Calculated properties

We ran DFT (r2SCAN) on H_i at the 90° Shockley partial in cubic Si (Fd-3m, #227) (Burgers vector 1/6⟨112⟩, line along ⟨110⟩, glide plane (111), core structure: glide set, with the single-period reconstruction, one defect per 15.4 Å of line) (remark: this method missed its lab check; the clean core has a lower form, which was corrected for) and found that its binding energy to the dislocation (positive if they attract, Fermi level 0.08 eV above the valence band) is 0.47 eV and its binding energy to the dislocation (positive if they attract, Fermi level 0.59 eV above the valence band) is 0.98 eV.
When Na in an interstitial site at the C core of the sessile vacancy-type Frank partial in hexagonal SiC (P63mc, #186) (4H polytype, b = 1/4[0001], ξ along ⟨11-20⟩, faulted (0001) plane, lowest-energy core among those searched, 12.3 Å line length per defect) is calculated with HSE06 on r2SCAN geometries (remark: the same calculation in r2SCAN missed its lab check in Si; the clean core has a lower form, which was corrected for; the core shifts or is rebuilt, so it depends on the defects' spacing), the binding energy to the dislocation (positive if they attract, Fermi level 0.74 eV above the valence band) is 4.18 eV and the binding energy to the dislocation (positive if they attract, Fermi level 2.27 eV above the valence band) is 4.83 eV.
We ran DFT (r2SCAN) on N substituting for As at the Ga core of a 90° Shockley partial in cubic GaAs (F-43m, #216) (Burgers vector 1/6⟨112⟩, line along ⟨110⟩, glide plane (111), core structure: glide set, with the double-period reconstruction, one defect per 16.0 Å of line) (remark: this method missed its lab check in Si) and found that its binding energy to the dislocation (positive if they attract, Fermi level 0.21 eV above the valence band) is 0.63 eV and its binding energy to the dislocation (positive if they attract, Fermi level 0.82 eV above the valence band) is 0.59 eV.